CoSi (space group P213), interstitial Co by DFT-r2SCAN (remark: not checked against measurements) -> migration volume 0.9 Å³, Vineyard attempt frequency 23 THz, magnitude of the saddle's imaginary frequency 2.6 THz
Pt2Si (space group I4/mmm), Pt vacancy by DFT-r2SCAN (remark: not checked against measurements) -> migration volume (along c) 4.6 Å³, Vineyard attempt frequency (along c) 14 THz, magnitude of the saddle's imaginary frequency (along c) 2.2 THz
NiAl (nickel monoaluminide) (space group Pm-3m, No. 221), Al_i center by DFT-r2SCAN (remark: not checked against measurements; its lowest form is Al on Ni's site plus Ni interstitial; a lower path may exist) -> migration volume -0.2 Å³, Vineyard attempt frequency 6.4 THz, magnitude of the saddle's imaginary frequency 1.3 THz
ScAl (space group Pm-3m), Sc on Al's site paired with one Al vacancy by DFT-r2SCAN (remark: not checked against measurements; uses lower magnetic states in which it wasn't relaxed) -> migration volume 4.8 Å³, Vineyard attempt frequency 63 THz, magnitude of the saddle's imaginary frequency 2.3 THz
TiSi2 (space group Fddd), interstitial Ti, with a the shortest axis and c the longest by DFT-r2SCAN (remark: not checked against measurements) -> migration volume (along a) 1.4 Å³, Vineyard attempt frequency (along a) 30 THz, magnitude of the saddle's imaginary frequency (along a) 2.1 THz